When PdAuZn10 in C2/m is calculated with vdW-DF-cx, the density of states N(E) averaged over approximately EF ± 0.4 eV is 0.235 states/eV per atom. We ran DFT-PBEsol on WV₂ in #69 and found that its density of states N(E) averaged over approximately EF ± 0.4 eV is 1.164 states/eV per atom. When ordered Si₀.₅Ge₀.₅C in #40 is calculated with rSCAN, the density of states N(E) averaged over approximately EF ± 0.4 eV is 0.270 states/eV per atom. We ran LAK on WMoZr₂Ge₄Si₄ in #21 and found that its density of states N(E) averaged over approximately EF ± 0.4 eV is 0.203 states/eV per atom. When Ir₂VTaO₈ in #71 ((001) in-plane biaxial strain of -1%) is calculated with DFT-PBEsol, the density of states N(E) averaged over approximately EF ± 0.4 eV is 0.391 states/eV per atom, the spin polarization near the Fermi level is 26.92 %, the largest local spin magnetic moment μ_spin is 0.802 Bohr magnetons, the strain energy is 4.664 meV atom⁻¹ and the average in-plane stress (tensile positive) is -7.230 GPa. We ran optB88-vdW on Ti5In in P2/m and found that its density of states N(E) averaged over approximately EF ± 0.4 eV is 1.378 states/eV per atom. We ran DFT-r2SCAN on B₅AlP₄As₂ in #156 and found that its density of states N(E) averaged over approximately EF ± 0.4 eV is 0.055 states/eV per atom. We ran DFT-PBEsol on Al₂W₂Nb₃Ti in #107 and found that its density of states N(E) averaged over approximately EF ± 0.4 eV is 0.638 states/eV per atom, its VRH shear modulus G is 84.41 GPa, its isotropic Young's modulus in the Voigt–Reuss–Hill (VRH) scheme is 219.3 GPa, its largest normal-mode wavenumber at the simulation cell's Brillouin-zone center is 336.0 cm⁻¹, its excess enthalpy over a mechanical mixture of P4/mmm Ti₂WAl and P4/mmm Nb₂WAl is -19.77 meV atom⁻¹ and its Poisson's ratio from the Hill-averaged bulk and shear moduli is 0.299. When 9R-barium ruthenate in #166 (+1.6% [0001] uniaxial strain) is calculated with DFT (LDA), the density of states N(E) averaged over approximately EF ± 0.4 eV is 0.572 states/eV per atom, the strain energy is 2.171 meV atom⁻¹ and the stress along the uniaxial loading direction (positive for tension) is 3.579 GPa. We ran SCAN on TaNi3 in Fmmm and found that its density of states N(E) averaged over approximately EF ± 0.4 eV is 0.425 states/eV per atom. We ran r2SCAN+D3(BJ) on Ti3InO in Pm-3m and found that its density of states N(E) averaged over approximately EF ± 0.4 eV is 0.793 states/eV per atom, its spin polarization near the Fermi level is 19.52 % and its largest local spin magnetic moment μ_spin is 0.653 Bohr magnetons. We ran DFT-HSE06 on TiZn5 in P2/m and found that its density of states N(E) averaged over approximately EF ± 0.4 eV is 0.381 states/eV per atom. When Ga₃Rh₆Zr₂Hf in #71 (at 5 GPa) is calculated with DFT-PBEsol, the density of states N(E) averaged over approximately EF ± 0.4 eV is 0.297 states/eV per atom. We ran DFT-HSE06 on ZnPd₃ in #166 and found that its density of states N(E) averaged over approximately EF ± 0.4 eV is 0.663 states/eV per atom. We ran DFT-r2SCAN on RuFe₂YLa₂Si₆ in #12 and found that its density of states N(E) averaged over approximately EF ± 0.4 eV is 0.659 states/eV per atom, its largest normal-mode wavenumber at the simulation cell's Brillouin-zone center is 415.0 cm⁻¹ and its excess enthalpy over a mechanical mixture of C2/m La₂YFe₃Si₆ and C2/m La₂YRu₃Si₆ is -0.732 meV atom⁻¹. We ran DFT-r2SCAN on WAu5 in P2/m (remark: doubtful: the cells may be in different spin or electronic states, so their differences needn't come from the stated change) and found that its density of states N(E) averaged over approximately EF ± 0.4 eV is 0.754 states/eV per atom.